{"compound": "monoclinic Li4FeCr3O8", "space_group": "#12", "method": "r²SCAN+U", "density [g/cm³]": 4.32, "energy above competing phases [meV/atom]": 7}
{"compound": "Ag3PO4", "space_group": "P-43n", "method": "DFT-PBE", "density [g/cm³]": 6.10, "energy above competing phases [meV/atom]": 7, "cohesive energy [eV/atom]": 3.98, "observed": "density 6.37 g/cm³"}
{"compound": "hexagonal Cs3FeO3", "space_group": "#189", "method": "DFT-r2SCAN", "density [g/cm³]": 4.70, "energy above competing phases [meV/atom]": 92, "cohesive energy [eV/atom]": 3.64}
{"compound": "monoclinic KRh(PO4)2", "space_group": "#12", "method": "DFT-r2SCAN", "density [g/cm³]": 3.37, "energy above competing phases [meV/atom]": 55, "cohesive energy [eV/atom]": 4.84}
{"compound": "triclinic GeH2Br2", "space_group": "#2", "method": "r²SCAN+D4", "density [g/cm³]": 3.31, "energy above competing phases [meV/atom]": 37}
{"compound": "orthorhombic Cu2ZnGa2S5", "space_group": "#21", "method": "DFT-r2SCAN", "density [g/cm³]": 4.36, "energy above competing phases [meV/atom]": 9, "cohesive energy [eV/atom]": 3.73}
{"compound": "hexagonal UB2", "space_group": "#191", "method": "DFT-r2SCAN", "density [g/cm³]": 12.90, "cohesive energy [eV/atom]": 6.55, "states at Fermi level [per eV per atom]": 0.656, "observed": "density 12.69 g/cm³ (hexagonal, theoretical (X-ray) density), cohesive energy 430.3 kcal/mol (derived from formation enthalpy at 298 K)"}
{"compound": "monoclinic Rh3Bi2Se2", "space_group": "#12", "method": "DFT-r2SCAN", "density [g/cm³]": 9.90, "energy above competing phases [meV/atom]": 41, "cohesive energy [eV/atom]": 4.07, "states at Fermi level [per eV per atom]": 0.40}
{"compound": "monoclinic Rh5Pt3Ge4", "space_group": "#6", "method": "DFT-r2SCAN", "density [g/cm³]": 13.30, "energy above competing phases [meV/atom]": 9, "cohesive energy [eV/atom]": 5.42, "states at Fermi level [per eV per atom]": 0.53}
{"compound": "tetragonal TlLuF4", "space_group": "#140", "method": "DFT-r2SCAN", "density [g/cm³]": 8.02, "cohesive energy [eV/atom]": 5.18}
{"compound": "monoclinic NbP2", "space_group": "#12", "method": "DFT-r2SCAN", "density [g/cm³]": 5.33, "energy above competing phases [meV/atom]": -26, "cohesive energy [eV/atom]": 5.17, "states at Fermi level [per eV per atom]": 0.04, "observed": "density 5.392 g/cm³ (X-ray)"}
{"compound": "monoclinic MgMnSiO4", "space_group": "#7", "method": "DFT-PBE", "density [g/cm³]": 3.03, "energy above competing phases [meV/atom]": 77, "cohesive energy [eV/atom]": 5.53}